Computed values

O dangling bond (backed by three Hf) with F in place of the O near the interface of amorphous HfO2 on monolayer WS2, at a depth of 1.9 Å in amorphous HfO2 from interface 1
functional: HISS
remark: one site in one model; shallow levels aren't counted
most stable charge state from VBM to CBM of ML WS2: 0.00 e